C30H24Cl2CuN4O2 in P-1 by r²SCAN+rVV10 → formation energy -0.09 eV per atom
AuLaBaS3 in Cmcm by r²SCAN+rVV10 → electron density of states mass 1.2 m_e, effective density of conduction states at 300 K 3.3e+19 per cm³, distance to the next conduction band 0.12 eV, hole mass 0.95 m_e, hole density of states mass 0.99 m_e, effective density of valence states at 300 K 2.5e+19 per cm³
SnBa2Ge2 in Cmmm by r2SCAN → interband ε2 (0.5 eV) 24, interband ε2 (0.75 eV) 30, interband ε2 (1 eV) 19, interband ε2 (1.25 eV) 19, interband ε2 (1.5 eV) 15, interband ε2 (2 eV) 12
RbMgCl3·6H2O in C2/c by r2SCAN → field gradient Vzz (Rb) 0.67 ×10²¹ V/m², field gradient's asymmetry (Rb) 0.64, quadrupole coupling size (Rb) 2.17 MHz, highest NQR line (Rb) 1.15 MHz, field gradient Vzz (Mg) 0.24 ×10²¹ V/m², field gradient's asymmetry (Mg) 0.52
Sn2AlPd4Ca in R-3m by r2SCAN → volume 18.7 Å³ per atom
Au4Pd in C2/m by r2SCAN → electrons per atom (filled shells, Pd 4d) 9.5, band centre from the Fermi level (filled shells, Pd 4d) -2.15 eV, electrons per atom (filled shells, Au 5d) 9.7, band centre from the Fermi level (filled shells, Au 5d) -4.17 eV
NiCo2Fe in Cmme by r2SCAN → electrons per atom (filled shells, Fe 3d) 6.7, band centre from the Fermi level (filled shells, Fe 3d) -3.17 eV, electrons per atom (filled shells, Co 3d) 7.8, band centre from the Fermi level (filled shells, Co 3d) -2.80 eV, electrons per atom (filled shells, Ni 3d) 8.8, band centre from the Fermi level (filled shells, Ni 3d) -2.42 eV
SnRh in P63/mmc by r2SCAN → width of hyperbolic range 0.00 eV, mean interband ε2 from 800 to 2500 nm 19